With HSE06 on r2SCAN+rVV10 geometries, we obtain for (Al, Cl)-codoped ZrO<sub>2</sub> in the antipolar Pbca structure (6.25% cation and 3.12% anion substitution, respectively) (stress-free, Zr<sub>30</sub>Al<sub>2</sub>O<sub>62</sub>Cl<sub>2</sub> SQS supercell, one configuration) (remark: not checked against measurements) an offset of the highest occupied level from that of the polar Pca2_1 phase, aligned at the anions of 0.11 eV and a conduction-band-minimum shift from the polar Pca21 phase's value, anion-aligned of -0.15 eV.
Calculations on the antipolar Pbca phase of ZrO<sub>2</sub> with Zn and W substituted on 3.12% and 3.12% of the cation sites, respectively (stress-free, Zr<sub>30</sub>ZnWO<sub>64</sub> SQS supercell, one configuration) with HSE06 on r2SCAN+rVV10 geometries (remark: not checked against measurements) yield an offset of the highest occupied level from that of the polar Pca2_1 phase, aligned at the anions of -0.02 eV and a conduction-band-minimum shift from the polar Pca21 phase's value, anion-aligned of -0.05 eV.
Calculations on Hf<sub>0.75</sub>Zr<sub>0.25</sub>O<sub>2</sub> with the monoclinic P21/c structure, La acceptors on 6.25% of the cation sublattice, O-site vacancies (1.56%) providing charge compensation (stress-free, Hf<sub>23</sub>Zr<sub>7</sub>La<sub>2</sub>O<sub>63</sub> SQS supercell, one configuration) with HSE06 on r2SCAN+rVV10 geometries (remark: not checked against measurements) yield an offset of the highest occupied level from that of the polar Pca2_1 phase, aligned at the anions of 0.00 eV and a conduction-band-minimum shift from the polar Pca21 phase's value, anion-aligned of -0.05 eV.
With HSE06 on r2SCAN+rVV10 geometries, we obtain for HfO<sub>2</sub> in the centrosymmetric orthorhombic Pbcn structure with aluminum and silicon substituting for 12.5% and 6.25% of the cations, respectively, and charge-balancing vacancies at 3.12% of the oxygen positions (stress-free, Hf<sub>26</sub>Al<sub>4</sub>Si<sub>2</sub>O<sub>62</sub> SQS supercell, one configuration) (remark: not checked against measurements) an offset of the highest occupied level from that of the polar Pca2_1 phase, aligned at the anions of -0.04 eV and a conduction-band-minimum shift from the polar Pca21 phase's value, anion-aligned of 0.23 eV.